Within LDA+SOC, ScSeF (P4/nmm) is found to have a computed band gap of 0.33 eV. Within r²SCAN, GePSe (P-1) is found to have a computed band gap of 0.65 eV. TaRu3Ge2 (P4/mmm) (uniaxially strained by +1.6% along [001]) was studied in HSEsol, where its computed band gap equals 0.00 eV. Within HSE06, NbCu2Zn3 (P4/mmm) is found to have a computed band gap of 0.00 eV. Within HISS+SOC, LaSnC (P4/nmm) is found to have a computed band gap of 0.00 eV. Within r²SCAN, RbNaPtC2 (P3m1) is found to have a computed band gap of 0.77 eV. Within TASK, Be4SO3 (Amm2) (under biaxial strain of +2% in the (001) plane, other dimensions fixed) is found to have a computed band gap of 4.72 eV. WHfSe3Te (P3m1) (with the lattice vectors of WTiSe3Te) was studied in HSE06, where its computed band gap equals 0.00 eV. Within RS-DDH, Cs2NaAlBr6 (Fm-3m) is found to have a computed band gap of 5.03 eV. marcasite-type ruthenium dinitride (under 9 GPa pressure) was studied in r2SCAN-L, where its computed band gap equals 0.00 eV. Mg3Zn2O5 (I4/mmm) was studied in evGW0@r2SCAN, where its computed band gap equals 4.85 eV. Ga3NAs2 (Pmm2) was studied in LAK, where its computed band gap equals 0.00 eV. Within PBEsol, Cd7Se4Te3 (R3m) is found to have a computed band gap of 0.00 eV. Within r2SCAN+D3(BJ), NaCd2GaSe2S2 (Fmm2) is found to have a computed band gap of 1.92 eV. La6N4SO (C2/m) was studied in PBEsol, where its computed band gap equals 0.00 eV. Within LDA, HgIn2SeTe3 (P1) is found to have a computed band gap of 0.42 eV. Cu2InAlS2Se2 (C2) was studied in M06-2X, where its computed band gap equals 4.68 eV. Nb4Te5S3 (Cm) was studied in r2SCAN+D3(BJ), where its computed band gap equals 0.00 eV. Zr3WN4 (Pmm2) was studied in r2SCAN+SOC, where its computed band gap equals 0.00 eV. GaAlN2 (R3m) (under 6 GPa pressure) was studied in DD-r2SCANH, where its computed band gap equals 4.87 eV. Within r2SCAN+D3(BJ), Cs2NaZnF6 (Fm-3m) (under 16 GPa pressure) is found to have a computed band gap of 0.00 eV. Within HSE06, La2Cu2Al5Ga (Amm2) is found to have a computed band gap of 0.00 eV. Within LDA, Mg3Ga2O6 (R3m) (with the lattice vectors of Mg3In2O6) is found to have a computed band gap of 1.47 eV. LiVS3 (P1) was studied in M11, where its computed band gap equals 6.60 eV.